substrate-free Hf$_{0.5}$Zr$_{0.5}$O$_{2}$ film with a thickness of 4 cation layers, cut parallel to the (100) plane of the polar Pca21 crystal, polarization along the c axis, alternating Hf/Zr layers, coverage of 2 H$_{2}$O per 26 Å² on each surface by HSE06 on r2SCAN+rVV10 geometries (remark: the same calculation in r2SCAN+rVV10 missed its lab check) => specific surface energy (mean of both faces, relative to the crystal and free H2O at 0 K) 0.00 J m⁻²
C vacancy near the interface of a SiO$_{2}$ layer on 4H-SiC(1$\bar{1}$00), at a depth of 1.2 Å in the 4H-SiC from interface 2, site bound to 4 Si by HSE06 (remark: one site in one model; not converged with the cell's size; this method missed its lab check; includes rebonding) => ΔQ between the relaxed geometries of charge states +2 and 0 12.4 amu^½ Å
Mg-substituted wurtzite AlN, 6.25% on cation sites, with 2.08% of N sites vacant to compensate, unstressed, disorder represented by a single Al$_{45}$Mg$_{3}$N$_{47}$ quasirandom cell by HSE06 on r2SCAN+rVV10 geometries (remark: this method missed its lab check) => computed band gap (counting any defect levels) 2.53 eV
a-In-Ga-O (cation ratio In:Ga = 1:2), O atom (bonded to 1 In and 2 Ga; to 2 In and 1 Ga without the defect; 2.67 Å from the defect) at interstitial H (charge -1; as H on metal; nearest metals Ga at 1.8 Å, In at 2.1 Å, In at 2.4 Å, In at 3.3 Å and Ga at 3.5 Å) by HSE06 on r2SCAN geometries (remark: such values missed their lab check; a learned potential made the glass; usually not the lowest form at this charge; includes a lasting rearrangement of the glass) => ¹⁷O quadrupolar coupling constant C_Q 5.94 MHz
reaction Ir(hfac)(CO)2(g) + (CH3)2NNH2(g) → Ir(s) + 2 CF3CHO(g) + CH3NCH2(g) + HCN(g) + 2 CO(g) + 1/2 H2(g), hfac: hexafluoroacetylacetonate by rev-vdW-DF2 (remark: this method missed its lab check, putting depositions too far uphill) => E$_{elec}$(products) − E$_{elec}$(reactants) 3.86 eV, free energy of reaction, ΔG$_{r}$, at 200 °C and a partial pressure of 1 bar for each gas -0.23 eV, free energy of reaction, ΔG$_{r}$, at 300 °C and a partial pressure of 1 bar for each gas -0.97 eV, free energy of reaction, ΔG$_{r}$, at 400 °C and a partial pressure of 1 bar for each gas -1.71 eV
I2 adsorbed on Al-terminated D023-ZrAl3(110) by optB88-vdW//rev-vdW-DF2 (remark: the same calculation in rev-vdW-DF2 missed its lab check; some starts fell apart, so it may be short-lived) => E$_{ad}$ (negative = bound) -1.59 eV, reaction energy of formation from gaseous HI and gaseous H$_{2}$ -1.63 eV
*RhH(PF$_{3}$)$_{4}$ → *Rh(PF$_{3}$)$_{4}$ + *H on Rh(111) predosed with hydrogen to 7.6 atoms nm⁻², surface cell area 1.57 nm² by harmonic transition-state theory on optB88-vdW//rev-vdW-DF2 (remark: the same calculation in rev-vdW-DF2 missed its lab check on clean surfaces' barriers; may be too fast, as any rise to the separated fragments isn't counted) => log10(k$_{1}$/s⁻¹), forward step, T = 200 °C 11.4, log10(k$_{1}$/s⁻¹), forward step, T = 300 °C 11.7, log10(k$_{1}$/s⁻¹), forward step, T = 400 °C 11.9, log10(reaction probability per collision from the gas) at 300 °C, site blocking by the layer ignored 0.0
bilayer of GaSe-type Ga2SeTe (Se-Ga-Ga-Te from the bottom) on SnSe2 in AbC AccA stacking, stacking sequence read from the bottom up, capital letters denote anions, lattice-matched by strain by LDA (remark: not checked against measurements; rough, as the gap is nearly or fully closed) => van der Waals gap (distance between facing atomic planes) 2.955 angstrom, ΔV (top vacuum − bottom vacuum) 522.1 mV, wavenumber of the rigid-layer shear mode 15.0 cm-1, ω$_{LBM}$ (rigid layers) 27.0 cm-1